1. Cd₅Ni₂O₈ (Immm): r²SCAN magnetization M 0.00 Bohr magnetons per atom
2. Cl₆LiRu₂ (P3̄1m): r²SCAN magnetization M 0.11 Bohr magnetons per atom
3. GeTe (germanium telluride) (Pnma): r2SCAN+rVV10 magnetization M 0.00 Bohr magnetons per atom
4. Cs₂O₁₂SrV₄ (P4/mmm): GGA-PBE magnetization M 0.00 Bohr magnetons per atom
5. Fe₃O₇TiTl (P312): r2SCAN+U magnetization M 0.00 Bohr magnetons per atom
6. B₂BaMoO₆ (P1̄): r2SCAN+U magnetization M 0.00 Bohr magnetons per atom
7. F₄IrRb (C2/c): r²SCAN magnetization M 0.00 Bohr magnetons per atom
8. Sc₃Si₄Zr (Pmm2): r²SCAN magnetization M 0.00 Bohr magnetons per atom
9. Al₂BCGa (P6₃/mmc): r²SCAN magnetization M 0.00 Bohr magnetons per atom
10. Ca2LuF7 (C2/c): r²SCAN magnetization M 0.00 Bohr magnetons per atom
11. TaTe₂ (tantalum ditelluride) (P2₁/m): r2SCAN+rVV10 magnetization M 0.00 Bohr magnetons per atom
12. Au₂In₃Lu₃Pt (P6̄2m): r²SCAN magnetization M 0.00 Bohr magnetons per atom
13. IrLaSi₃ (I4mm): r²SCAN magnetization M 0.00 Bohr magnetons per atom
14. C₂₀F₅O₂Sb₃ (P1̄): r2SCAN+rVV10 magnetization M 0.00 Bohr magnetons per atom
15. CoMgZn (Imma): r²SCAN magnetization M 0.00 Bohr magnetons per atom
16. Cu₂RbTaTe₄ (Ama2): GGA-PBE magnetization M 0.00 Bohr magnetons per atom
17. NaBa (Cmcm): GGA-PBE magnetization M 0.00 Bohr magnetons per atom
18. FePSe (P2₁/c): r²SCAN magnetization M 0.00 Bohr magnetons per atom
19. MnGa₂O₄ (manganese gallate) (Imma): r2SCAN+U magnetization M 0.00 Bohr magnetons per atom
20. LiClO₄ (lithium perchlorate) (F4̄3m): r²SCAN magnetization M 0.00 Bohr magnetons per atom
21. CaFe₃O₁₂Ti₄ (Im3̄): r2SCAN+U (remark: the magnetic order is undecided) magnetization M 0.60 Bohr magnetons per atom
22. Na2Mn(SO4)F2 (C2/m): r²SCAN magnetization M 0.00 Bohr magnetons per atom
23. Li₂SiF₆ (lithium hexafluorosilicate) (P312): r²SCAN magnetization M 0.00 Bohr magnetons per atom
24. Al₂H₇K (P4/mmm): GGA-PBEsol magnetization M 0.00 Bohr magnetons per atom
25. Pb2CoVO5 (Pnma): r2SCAN+U magnetization M 0.00 Bohr magnetons per atom
26. BiLaNa₂Te₄ (C2/m): HSE06+D3 magnetization M 0.00 Bohr magnetons per atom
27. BiCl₄O₄Y₃ (R3m): r2SCAN+rVV10 magnetization M 0.00 Bohr magnetons per atom
28. GaNaNi₃O₅ (R3m): r²SCAN (remark: the magnetic order is undecided) magnetization M 0.20 Bohr magnetons per atom
29. BrLaSe (Pnma): GGA-PBE magnetization M 0.00 Bohr magnetons per atom
30. HfMn6Sn5Sb (P-6m2): r²SCAN magnetization M 0.00 Bohr magnetons per atom
31. GdPt₉ (Cmmm): GGA-PBE magnetization M 0.00 Bohr magnetons per atom
32. Sb₂Si₄Ti₃ (Cmcm): GGA-PBE magnetization M 0.00 Bohr magnetons per atom